First-principles data

## As$_{2}$SbSn$_{3}$ (I4/mmm, #139), (001) surface plane
r2SCAN+rVV10 results
γ$_{surf}$: 0.49 J m⁻²

## IrTa (Cmcm, #63), (111) surface plane
r2SCAN results
γ$_{surf}$: 2.44 J m⁻²

## Bi$_{2}$CaSn (I$\bar{4}$2d, #122), (103) surface plane
r2SCAN results
remark: perhaps lowered by a distortion
γ$_{surf}$: 0.22 J m⁻²

## Ge$_{2}$HoRh (Immm, #71), (100) surface plane
r2SCAN results
γ$_{surf}$: 1.51 J m⁻²

## CsSnBi (Imm2), (101) surface
r2SCAN results
γ$_{surf}$: 0.19 J m⁻²

## AlGa$_{2}$O$_{4}$ (R3m, #160), (01$\bar{1}$5) surface plane
r2SCAN results
γ$_{surf}$: 1.08 J m⁻²

## N$_{16}$W$_{4}$Y$_{7}$Zr (R$\bar{3}$m, #166), (11$\bar{2}$6) surface plane
r2SCAN results
γ$_{surf}$: 1.38 J m⁻²

## C$_{2}$Si (P4$_{2}$/mmc, #131), (101) surface plane
r2SCAN results
γ$_{surf}$: 1.33 J m⁻²

## CNZr$_{2}$ (R$\bar{3}$m, #166), (10$\bar{1}$4) surface plane
r2SCAN results
γ$_{surf}$: 1.60 J m⁻²

## TiTeSe (P3m1), (0001) surface
r2SCAN+rVV10 results
γ$_{surf}$: 0.18 J m⁻²

## BaCs$_{4}$P (P4/nmm, #129), (102) surface plane
r2SCAN results
γ$_{surf}$: 0.12 J m⁻²

## AlHfInSi$_{4}$Y$_{3}$ (Pm, #6), (10$\bar{1}$) surface plane
r2SCAN results
γ$_{surf}$: 1.01 J m⁻²